Task: estimate the DFT-r2SCAN result for orthorhombic Pd4Pt2Ge3 in Amm2.
Answer: mean nearest-neighbour (NN) distance of palladium for a coordination number of 10 2.786 Å

Q: What does DFT-r2SCAN give for orthorhombic PdPt5Ge3 in Amm2?
A: The mean nearest-neighbour (NN) distance of palladium for a coordination number of 10 is 2.813 Å.